DFT results

formula, theory, NN S–S separation [Å], d_NN(Fe–S) [Å]
orthorhombic iron disulfide, r2SCAN, 2.22, 2.23